crystal	case	functional	ionization energy [eV]
Sc3In2N5	(100) film, about 9 Å thick ({211} on the underlying cubic axes), with Al for the outermost Sc	GGA-PBE	4.5